SiC in F-43m (in tension along [210], other stresses relaxed) was studied in r2SCAN, where its distance between the Si-C neighbours that the load stretches most (at 27.5% tensile strain) equals 2.178 Å, its distance between the Si-C neighbours that the load stretches most (at 30% tensile strain) equals 2.208 Å, its distance between the Si-C neighbours that the load stretches most (at 32.5% tensile strain) equals 2.238 Å and its distance between the Si-C neighbours that the load stretches most (at 35% tensile strain) equals 2.270 Å.